clean Pt(111), ordered monolayer of the carboxylic acid C7HF5O2 (R-COOH → RCOO* + ½ H2, R = pentafluorophenyl), 4.28 molecules per nm², 2 per cell; r2SCAN+rVV10 on rev-vdW-DF2 geometries (remark: not checked against measurements); reaction energy per molecule relative to the uncoated surface and gas-phase molecules (negative = favorable): -1.03 eV; surface work function prior to functionalisation: 5.84 eV
amorphous ternary oxide containing gallium and zinc in a mole ratio of 1 to 1, O atom (bonded to 2 Ga and 1 Zn; 3.56 Å from the defect) at interstitial H (charge +1; as a hydroxyl; nearest metals Zn at 2.2 Å, Ga at 2.3 Å, Zn at 2.4 Å, Zn at 2.6 Å and Ga at 2.6 Å); r2SCAN (remark: such values missed their lab check; a learned potential made the glass); C_Q(¹⁷O): 6.39 MHz; quadrupolar asymmetry parameter η$_{Q}$: 0.42
pristine m-WO$_{3}$(001), ordered monolayer of the phosphonic acid C6H6F9O3P (R-PO(OH)2 → RPO3H* + H*, R = 1H,1H,2H,2H-perfluorohexyl, H* on a surface anion), 3.69 molecules per nm², 2 per cell; rev-vdW-DF2 (remark: protons moved, so the layer isn't quite the equation's product); no. of gauche bonds in tails: 0 per cell; average number of molecule–surface bonds: 1 per molecule; avg. bond length, adsorbate O to substrate W: 2.16 Å
CH3O adsorbed on Rh(111) precovered with 1.9 (Cp) per nm², 1.57 nm² cell; RPBE//rev-vdW-DF2 (remark: the same calculation in rev-vdW-DF2 missed its lab check on clean surfaces); formation energy referenced to gas-phase CH$_{4}$, H$_{2}$O and H$_{2}$: 1.89 eV